Calculated properties

Q: What does HSE06 give for Cd3PbSSe3 (Cm)?
A: The mixing energy relative to PbCd3S4 and PbCd3Se4 in the Cm structure is -4.642 meV atom⁻¹.